Simulation summary

F2IK2Na in P4/mmm by r²SCAN -> average LO phonon energy 26 meV